When a rutile TiO$_2$ supercell (8 formula units) with 1 Hf substituting for Ti (C2/m phase, (001) film, biaxial strain of -2%) is calculated with HSE06 on r²SCAN+rVV10 geometries (remark: not checked against measurements), the calculated band gap is 3.57 eV.
When the Se–Ta pair (neutral atoms, isolated) (lowest-lying state found, unrestricted orbitals) is calculated with scalar-relativistic ωB97M-V (remark: unlike r2SCAN's), the net number of unpaired spins (1.4 Å apart) is 1.
We ran r²SCAN+rVV10 on rev-vdW-DF2 geometries on single Sc atom on S-deficient freestanding monolayer 1H-TaS$_2$, one S atom removed from the top surface (remark: this method missed its lab check; noisy, as this method makes the sheet falsely magnetic) and found that its energy relative to the free atom (at the transition state for passing through) is -2.85 eV and its energy relative to an adatom on the pristine sheet (at the transition state for passing through) is 3.42 eV.
We ran r²SCAN+rVV10 on the reaction Si-CH3 + HF → Si-F + CH4 of one molecule with one Si-CH3 bond in Si$_{27}$C$_{18}$O$_{45}$H$_{54}$ model of porous organosilicate glass (SiCOH) with two methyls for every three silicon atoms (at one 1.84 Å bond picked for a low transition state, with the attacked Si bonded to O at 1.62, O at 1.62, O at 1.63 and C at 1.84 Å, and the leaving C to H at 1.09, H at 1.10, H at 1.10 and Si at 1.84 Å at angles of 110°, 111° and 111° to the bond, with the molecule beside it, before it reacts) (remark: the glass is a bond-switching model) and found that its distance from the attacked Si to the leaving C is 1.83 Å, its distance from the attacked Si to the molecule's F is 3.95 Å, its distance from the molecule's F to the transferred H is 0.96 Å and its distance from the leaving C to the transferred H is 3.73 Å.
We ran rev-vdW-DF2 on Al(CH3)3 adsorbed on Al-terminated RuAl(100) precovered with 2.8 CH3 per nm² (1.07 nm² cell) and found that its shortest bond from adsorbate Al to surface Al is 2.60 Å, its shortest bond from adsorbate Al to surface Ru is 2.69 Å, its shortest bond from adsorbate C to surface Al is 2.24 Å and its longest Al-C bond length within the adsorbate is 2.13 Å.
We ran ωB97M-V//PBE0-D3(BJ) on the gas-phase reaction SiMe3(OEt) + NH3 → SiMe2(NH2)(OEt) + CH4 and found that its reaction enthalpy at 298 K is -66.9 kJ/mol, its Gibbs energy of reaction at 298 K and 1 bar is -66 kJ/mol, its Gibbs energy of reaction at 500 K and 1 bar is -66 kJ/mol and its Gibbs energy of reaction at 700 K and 1 bar is -65 kJ/mol.
We ran rev-vdW-DF2 on Al(CH$_3$CH(CH$_3$)O)Cl_ads → Al(CH$_3$CH(CH$_3$)O)_ads + Cl_ads on Al$_3$Ti(110) (Al termination) and found that its Al-Cl distance in the transition state (breaking bond) is 3.58 Å, its magnitude of the transition state's imaginary frequency (rigid slab) is 40 cm-1, its net Bader charge on the adsorbate in the transition state is -1.39 e and its zero-point correction to the forward barrier is -0.02 eV.
We ran a collision-limit estimate on PBE0-D3(BJ) on the gas-phase reaction SbMe2(OSiMe3) → SbMe2 + OSiMe3 (remark: not checked against measurements) and found that its log10 of an upper bound on the high-pressure rate constant in s⁻¹ (200 °C) is -19.3, its log10 of an upper bound on the high-pressure rate constant in s⁻¹ (300 °C) is -12.6 and its log10 of an upper bound on the high-pressure rate constant in s⁻¹ (400 °C) is -7.9.
We ran DFT-r2SCAN on shear displacement of 1/2[1$\bar{1}$0] across the (111) slip plane in cubic zinc telluride (space group F$\bar{4}$3m) (shuffle set, 2% biaxial compressive strain in the slip plane) (remark: not checked against measurements) and found that its unstable stacking fault energy (relaxed only along the normal) is 748 mJ/m², its fraction of the slip at the energy's maximum (relaxed only along the normal) is 0.5 and its greatest restoring stress (relaxed only along the normal) is 5.96 GPa.
We ran r²SCAN+rVV10 on Pca2₁ Hf$_{0.5}$Zr$_{0.5}$O$_2$ with 3.12% Mg on cation sites, compensated by vacancies on 1.56% of O sites ((111) epitaxial film, biaxial strain of +3%, alloy modelled by one Zr$_{16}$Hf$_{15}$MgO$_{63}$ SQS, spatially uniform switching where the spacer layers turn polar and the polar layers turn into spacers) (remark: not checked against measurements; another path to the same state is lower) and found that its switching barrier is 51.9 meV per formula unit.
We ran rev-vdW-DF2 on the decomposition SiFI2* → SiI2* + F* over Si-terminated PtSi(011), indexed with b < a < c and found that its F-Si distance in the transition state (breaking bond) is 1.80 Å, its magnitude of the transition state's imaginary frequency (rigid slab) is 27 cm-1, its net Bader charge on the adsorbate in the transition state is -0.16 e and its zero-point correction to the forward barrier is -0.03 eV.
When the decomposition of surface-bound SiCl$_2$OH to surface-bound SiCl$_2$ and OH on silicon-terminated tetragonal MoSi$_2$(112) is calculated with rev-vdW-DF2 (remark: not checked against measurements), the reaction energy (each species adsorbed separately) is -0.13 eV.
We ran r²SCAN on r²SCAN+rVV10 geometries on a C atom (in C2H5; bonded to 2 H and C, and to Si of the surface) of reacted AlEt3 (split into C4H10Al (on Ge) and C2H5 (on Si)) on Si0.5Ge0.5(100)-(2×1), with one H on each dimer atom (coverage 0.82 per nm²) (remark: one random arrangement of the alloy; other products may be lower) and found that its Bader charge of C (ground state) is -0.72 e, its Bader charge of C (with the core hole, counting its charge) is -1.41 e and its adsorbate's gain of Bader electrons with the core hole (which overstates the charge transfer) is 0.29.
When a C atom (in C7H9; bonded to H and 2 C, and to Ru of the surface; C-C 1.43 to 1.45 Å, C-surface Ru 2.23 Å; one of 3 alike) of the adsorbed product of the step Ru(EtCp)2 → Ru(EtCp)* + EtCp* on Ru(0001) with one hcp-bound O atom per four top-layer Ru atoms (2×2 periodicity) (θ = 0.99 nm⁻²) is calculated with r²SCAN+rVV10 (remark: the product may have lower forms), the bond length C-H is 1.08 Å and the height above the adsorbate-free surface's top heavy atom is 1.1 Å.
When an O atom (neighbours Zn at 1.93 Å (which has 4 O), Zn at 1.97 Å (3 O), In at 2.18 Å (5 O), In at 2.34 Å (5 O); 2.77 Å from the defect) at an O vacancy (charge 0; the missing O was bonded to 2 In and 1 Zn; nearest metals Zn at 1.7 Å, In at 1.7 Å, In at 2.1 Å, In at 3.2 Å and In at 3.4 Å) in amorphous InZnO_x (In/Zn = 1/1) (1 eV line broadening, absolute energy scale set by the measured peak of ZnO) is calculated with r²SCAN with half a core hole (remark: such values missed their lab check; a learned potential made the glass), the onset of the O K-edge absorption (where the cross-section reaches 0.25 Mb) is 531.24 eV, the centroid of the O K-edge absorption (over 528 to 548 eV) is 538.52 eV, the peak energy of the O K-edge absorption (1st of 3 peaks) is 533.4 eV, the peak energy of the O K-edge absorption (2nd of 3 peaks) is 537.8 eV and the peak energy of the O K-edge absorption (3rd of 3 peaks) is 543.2 eV.
When gaseous Pd(PMe3) (name: (trimethylphosphine)palladium) is calculated with B2GP-PLYP-D3(BJ)//ωB97X-D3(BJ) (remark: not checked against measurements), the vertical ionization energy is 7.03 eV and the adiabatic ionization energy is 6.85 eV.
When a pair made of Si at the Hf position and C at the O position in baddeleyite-type hafnia (charge +3, spin 1/2, on the O site with 3 Hf at a mean 2.08 Å, about C1 symmetry, nucleus: Hf with 6 O at 2.02 to 2.23 Å and 1 C at 2.71 Å, 2.71 Å from the atom with the most spin) is calculated with DFT-HSE06, the net spin on the atom (in its Voronoi cell) is 0.064 electrons, the net p spin on the atom (in its PAW sphere) is 0.002 electrons and the net d spin on the atom (in its PAW sphere) is 0.044 electrons.
When interstitial Si in cubic hafnium mononitride (space group Fm$\bar{3}$m) is calculated with DFT-r2SCAN (remark: not checked against measurements; it pushes an atom of N off its site), the solution energy (against bulk Si) is 7.35 eV.
We ran LC-ωPBE-D3(BJ)/SMD//B3LYP-D4 with no outer waters on the aqueous conversion of [Co(C2HO4)(H2O)5]⁺ (octahedral, quartet, ligand bound by 1 carboxyl O, protonated at carboxyl O) to [Co(C2HO4)(H2O)4]⁺ (octahedral, quartet, ligand bound by 2 carboxyl O, protonated at carboxyl O) (balanced by liquid water; ligand, in any protonation state: oxalate) (remark: not checked against measurements) and found that its standard Gibbs energy change at 25 °C is -15.5 kJ/mol.
When one Ar atom in a-SiO$_2$ with a low mass density (in the ring of 9 Si and 9 O forming one cell's limiting constriction, whose centre lies 2.78 Å from the nearest atom of the undistorted network, shortest contact 2.93 Å for Ar···O) is calculated with r²SCAN on r²SCAN+rVV10 geometries (remark: not checked against measurements; the glass is a bond-switching model), the barrier to permeation (highest point of the easiest path through the glass, relative to the free gas) is 0.15 eV and the barrier to diffusion (highest point of the easiest path through the glass, relative to the lowest site) is 0.22 eV.
We ran rev-vdW-DF2 on a bilayer of MoSSe (S-Mo-Se from the bottom) on WSe2 in AbA BaB stacking (sites lettered from the bottom, anions in capitals, strained to a common lattice) (remark: not checked against measurements) and found that its valence band maximum relative to the vacuum above is -4.689 eV and its conduction band minimum relative to the vacuum above is -4.015 eV.
When an interstitial Zn impurity in hydrogenated silicon carbonitride dielectric (amorphous SiCN:H, [H] = 39 at.%) (charge state 0, averaged over the lowest-energy site in each cell) is calculated with HSE06 on r²SCAN geometries (remark: not checked against measurements; the glass is a bond-switching model), the solution energy (against a free Zn atom) is -0.36 eV.
We ran r²SCAN-D4//PBE0-D3(BJ) on the gas-phase reaction AlH(CH3)Cl → AlHCl + CH3 (remark: not checked against measurements) and found that its reaction enthalpy at 298 K is 320.4 kJ/mol.
We ran PBEsol ΔSCF on r²SCAN+rVV10 geometries on a surface Al atom (bonded to 3 N, and to Cl of the adsorbate; 1.7 Å below the adsorbate-free surface's top heavy atom; one of 2 alike) beside intact adsorbed HfCl4 on AlN(0001) surface with three F atoms per four surface Al atoms (θ = 1.00 nm⁻²) (remark: its lab check passed, but had no case like this; the slab has an unscreened polarization field; the slab's own field lowers the top's lines by roughly 0.55 eV against the substrate's; a bond of the surface opens) and found that its core-level Al 2p3/2 binding-energy shift (relative to the substrate's own line) is 0.28 eV.